| Compound | Case | Theory | H-H separation at the saddle point (bond formed in the reaction) [Å] | Si-Si separation at the saddle point (bond formed in the reaction) [Å] | Shorter of the two scissile silicon–hydrogen bond distances at the transition state [Å] | Silicon–hydrogen distance in the transition state for the longer of the two such bonds broken in the reaction [Å] | Lower bound on the imaginary frequency of the transition state [cm⁻¹] |
|---|---|---|---|---|---|---|---|
| Si(100)-(2×1) with two H per dimer, one on each dimer atom | reaction Si-H* + SiH4 → Si-SiH3* + H2, simulation cell cross-section 1.18 nm² | r²SCAN+rVV10 | 1.06 | 2.52 | 1.66 | 1.83 | 1143 |